Calculated properties

* Cu₂BeGeTe₄ (space group I4̄2m): r²SCAN theoretical band gap 0.00 eV
* h-BN, +1.2% uniaxial strain along [1-100]: HSE theoretical band gap 5.40 eV [observed: unstrained BN (hexagonal, P63/mmc): band gap 6.4 eV (approximate)]
* Zn₄HgSeTe₄ (space group Cm): vdW-DF3-opt2 theoretical band gap 0.27 eV
* epsilon-FeSi, +3% biaxial strain in the (001) plane: LDA (remark: doubtful: the gap is so narrow that the bands may be crossed or inverted) theoretical band gap 0.06 eV [observed: unstrained FeSi (cubic, P213): band gap 0.06 eV (approximate, below 100 K; gap closes at higher temperature)]